Crystal, Space group, System, Functional, Remark, Result
added oxygen atom in amorphous Ru72B28, -, "in one cell, at the most stable site, with nearby atoms B 1.40, B 1.44, Ru 2.03 Å away, without zero-point energy", PBEsol on rescaled r2SCAN geometries, not checked against measurements; a learned potential made the glass, lowest site solution energy per atom referenced to gaseous O2 in its triplet state -0.78 eV
Mo(N(CH3)2) adsorbed on Mo/Si-terminated tetragonal MoSi2(110), -, -, optB88-vdW//rev-vdW-DF2, the same calculation in rev-vdW-DF2 missed its lab check, "formation energy ΔE_f with respect to solid molybdenum and gaseous CH4, NH3 and H2 2.21 eV"
Si30C10O55H30 supercell representing OSG (SiCOH) with 1 terminal methyl per 3 Si, -, "reaction Si-O + HCl → Si-Cl + H-O of one molecule with one Si-O bond, at one 1.65 Å bond picked for a low transition state, with the attacked Si bonded to 3 O and 1 C, and the leaving O to 2 Si at an angle of 122° to the bond", r2SCAN on r2SCAN+rVV10 geometries, not checked against measurements; the glass is a bond-switching model, initial-state energy (molecule next to the bond) referenced to the free gas and the bare glass -0.22 eV
aqueous equilibrium [NbO(OH)4(H2O)]⁻ + H3PO4 ⇌ [NbO(HPO4)(OH)2(H2O)]⁻ + 2 H2O, -, "ligand, in any protonation state: phosphate", ωB97M-V/C-PCM//B3LYP-D4 with no outer waters, "not checked against measurements, and ωB97M-V/SMD's mean absolute error on binding constants is 8.1 log units", log K at 25 °C 14.6
wurtzite CdSe, P63mc, interstitial Cr atom, r2SCAN+rVV10 with HSE06 band edges, "a lower state may be missing; spin-orbit coupling matters here, and is left out; less sure for a partly filled d or f shell", double donor level (+/2+) above E_v 0.83 eV; double donor level (+/2+) below E_c 0.76 eV
Al, Fm-3m, "substitutional-interstitial Mg-O pair (Mg on the Al site), 108-site supercell, 1.96 Å apart, sharing 3 host neighbours, O beside 3 Al", r2SCAN, not checked against measurements, binding energy of the complex (positive if association is favoured) 0.221 eV
amorphous In-Ga oxide (In:Ga = 2:1), -, "O atom (bonded to 3 In and 1 Ga; to 2 In and 1 Ga without the defect; 2.74 Å from the defect) at an O vacancy holding one H (charge -1; as H on metal; the missing O was bonded to 2 In and 1 Ga; nearest metals In at 1.4 Å, In at 1.9 Å, Ga at 2.2 Å, In at 3.4 Å and In at 3.4 Å)", r2SCAN, "such values missed their lab check; a learned potential made the glass; metals trap two of the electrons, and in HSE06 such forms are almost never as stable as charge +1; the sign means little, as η is near 1", ¹⁷O quadrupole coupling constant (C_Q) 2.67 MHz; quadrupole asymmetry parameter η 0.95
a Si dangling bond (backed by three O) near the interface of SiO2 on Si(001) (model 4), -, "3.8 Å into the amorphous SiO2 from interface 1, total charge 0, reaction: Si• + H2 → Si-H + H", HSE06, one path at one site in one model; this method missed its lab check, "IS energy referenced to the separated reactants, neutral dangling bond and gas-phase H2 0.15 eV; apparent reaction barrier measured from the isolated neutral dangling bond and gaseous H2 0.56 eV; energy of the final state with respect to the neutral dangling bond plus free H2 0.40 eV; reaction energy referenced to isolated reactants, with the products fully separated 0.26 eV"
Ti, P63/mmc, S substituting for Ti at the I2 intrinsic stacking fault on (0001), r2SCAN, this method probably overstates the magnetism, nearest-neighbour distance of S at the site closest to the fault plane 2.78 angstrom; shortest bond length of S in the bulk-like region away from the fault 2.583 angstrom; relaxation volume far from the fault -7.7 Å³
2H-WS2 (P63/mmc) with Ta on 3.12% of the W sites (5.7×10²⁰ cm⁻³), -, "bulk layered crystal, periodic array of neutral dopants, at the undoped r2SCAN+rVV10 lattice", r2SCAN on r2SCAN+rVV10 geometries, not checked against measurements, spin–orbit coupling (SOC) contribution to the depth of E_F below the valence band top for the pure host with rigid bands at the same hole density -0.001 eV
TiSi2, Fddd, "In on Ti's site, with a the shortest axis and c the longest", PBEsol + defect scattering theory, not checked against measurements, direction-averaged residual resistivity per atomic percent in the dilute limit 39.2 μΩ cm per at.%
"fluorinated alpha-Al2O3(0001), 10.2 F/nm²", -, "ligand transfer F* + AlCl(CH3)2 → Cl* + AlF(CH3)2, which hands Cl to a top Al atom (originally bonded to 2 O and 2 F), 1.37 nm² cell", rev-vdW-DF2//r2SCAN+rVV10, r2SCAN+rVV10 missed its lab check on barriers; a higher saddle may lie on the way; a lower path may exist; the starting site has a lower form, "intrinsic activation energy (relative to the adsorbed reactant) 0.14 eV; apparent activation barrier relative to the separated reactants -1.41 eV; reverse activation energy from the adsorbed products 0.30 eV; E_a,overall (largest rise from any state to a later one, incl. desorption) 1.68 eV"
4H-SiC, -, "N–vacancy defect pair (N_C–V_Si), in its lowest form at each charge", DD-r2SCAN, not checked against measurements, "V_rel (q = 0) 0.6 Å³; strain derivative of the formation energy in charge state 0 under tensile biaxial strain in the (001) plane 57 meV/%; strain sensitivity of the defect formation energy under [100] uniaxial tensile stress, signed minimum over orientations (q = 0) 8 meV/%; highest slope of formation energy vs. tensile strain among defect orientations, uniaxial stress along [100], charge 0 30 meV/%"
fluorinated m-ZrO2(-111) with 18.0 F/nm², -, "reaction Zr(acac)4* → Zr vacancy + Zr(acac)4(g) at a top Zr atom (originally bonded to already come out onto the surface, 6.4 Å from its site, and has 6 F), in a rebuilt form of the surface, 1.33 nm² cell", ωB97M-V//r2SCAN+rVV10, "not checked against measurements; a state may be metastable; crowded by its periodic images; includes a rearrangement of the surface; the surface has many rebuilt forms, and lower ones may exist; the surface is metastable, as it has a lower form", energy change on desorption of the etch product 3.65 eV
h-BN, P63/mmc, interstitial C, G₀W₀@r2SCAN + r2SCAN+rVV10 relaxation energies, a lower state may be missing; an unsure finite-size correction; the host's gap may be too narrow; not converged with the cell's size; not checked against measurements, double donor level (+/2+) above E_v 1.84 eV
"Si–O scission (cluster: Si(OSiH3)2(CH3)-OSiH3, model for: low-k OSG, etchant: aq. H2F3⁻)", -, "3 further explicit waters, etchant at 1 mol/L, associative path", PBE0-D3(BJ)/SMD//B3LYP-D4, "this method missed its lab check; in ωB97M-V/SMD it lies below a neighboring minimum, so is no barrier from that side", "Gibbs free energy ΔG at 25 °C of the second transition state, involving cleavage of the Si–O bond and 2 hydrogen transfers, referenced to infinitely separated reactants 65.1 kJ mol⁻¹"
wet chemical oxidation of the Si-Ge bond in SiGe (cluster model SiH2(OH)-Ge(GeH3)3) by HO2⁻ in water, -, "3 further explicit waters, etchant at 1 mol/L, multistep oxidation", PBE0-D3(BJ)/SMD//B3LYP-D4, this method missed its lab check; the change with temperature is unreliable; ωB97M-V's barriers for Ge and SiGe are far above those from measured etch rates, log10 of the Eyring rate constant per bond (s⁻¹) at 80 °C and 1 M etchant 7.6
Si(110) with a single hydrogen atom chemisorbed on each first-layer silicon atom, -, "etch step (*Si)(*SiH)2SiH + H2O(g) → (*Si)(*SiH)2Si(OH) + H2(g) (H2O replacing H), 1.25 nm² cell", r2SCAN+rVV10, -, ZPE correction to the activation energy from the adsorbed state -0.06 eV; zero-point energy correction to the TS energy with respect to the isolated reactants -0.04 eV; ZPE correction to the reactant adsorption energy 0.02 eV; change in zero-point energy from isolated reactants to isolated products -0.14 eV
a-In–Ga–Zn–O with cation ratio In:Ga:Zn = 5:1:3, -, "O atom (neighbours Ga at 1.89 Å (which has 4 O), Zn at 2.02 Å (4 O), In at 2.24 Å (6 O), In at 2.42 Å (5 O); 2.7 Å from the defect) at an O vacancy (charge 0; the missing O was bonded to 4 In; nearest metals In at 1.7 Å, In at 1.9 Å, In at 2.1 Å, In at 2.6 Å and Zn at 3.2 Å), 1 eV broadening, energy scale calibrated to ZnO's measured peak", r2SCAN with half a core hole, not checked against measurements; a learned potential made the glass; it may ionize in a larger cell, O K-edge absorption cross section at the 1st of 2 peaks 0.98 Mb; O K-edge XAS peak cross-section (peak 2 of 2) 1.08 Mb
α-cristobalite SiO2(101) with 4.9 single silanols per nm², -, "C atom (in C13H17HfO4; bonded to H, 2 C and Hf; C-C 1.41 to 1.42 Å, C-Hf 2.53 Å; one of 4 alike) of the adsorbed product of the step O-Hf(MeCp)2(OMe)* + O3 → O-Hf(MeCp)(OMe)(MeCpO3)* (earlier: Hf(MeCp)2Me(OMe) binds at O-H and loses Me as CH4), coverage 0.61 per nm²", HSE06 ΔSCF on r2SCAN+rVV10 geometries, "its lab check passed, but had no case like this; the product may have lower forms", binding energy E_b of the carbon 1s level with respect to the vacuum level of the surface without adsorbates (calibrated to one measured line) 290.40 eV
"initially bare β-Si3N4(10-10), after adsorbing 0.8 HCl per nm²", -, "reaction HCl(g) → HCl(surface, split or whole), 1.32 nm² cell", r2SCAN+rVV10, "not checked against measurements; a rebuilt layer, which a real surface needn't reach", mean ΔE_rxn from zero up to this coverage -4.25 eV
amorphous HfO2 with 6.7 OH per nm², -, "reaction OH* + BuSH → SBu* + H2O (BuSH = butanethiol), 1.19 nm² cell, gas at 10 Pa", transition-state theory on r2SCAN+rVV10, "this method missed its lab check on sticking probabilities; a lower path may exist; one patch of a glass that a learned potential made; the product can fall back, so it assumes a further step that takes 1 s; with estimated vibrations", "log10 of the site-normalised net rate (s⁻¹) at 150 °C, parallel reactions not considered -7.4; log10 of the site-normalised net rate (s⁻¹) at 250 °C, parallel reactions not considered -6.3; log10 of the site-normalised net rate (s⁻¹) at 350 °C, parallel reactions not considered -4.9; log10 of the site-normalised net rate (s⁻¹) at 450 °C, parallel reactions not considered -3.8"
gaseous Zn(SH), -, name: (sulfanyl)zinc, ωB97M-V without VV10//ωB97X-D3(BJ), not checked against measurements, static electronic polarizability (α_xx + α_yy + α_zz)/3 8.93 Å³
bare TiN(100), -, "MoOCl4 adsorbed on a full inhibitor layer of butanal (bound by butanal → C4H7O* + ½ H2; 5.6 per nm²), less one molecule per cell,, 1.78 nm² cell, gas at 10 Pa", transition-state theory on rev-vdW-DF2//r2SCAN+rVV10, "not checked against measurements; its electronic state is in doubt; the adsorbed precursor is ionized, so this holds only at about one per cell; with estimated vibrations", "log10 of the equilibrium fractional coverage of the molecular (non-dissociated) precursor state at 400 °C, ignoring its reactions -3.7"